First-principles data

We ran r2SCAN meta-GGA on calcium ferrite-type CaAl2O4 (at T = 600 K) and found that its a-axis phonon thermal conductivity κph is 5.3 W/mK, its LTC along the b-axis is 10 W/mK and its κL along c is 4.9 W/mK.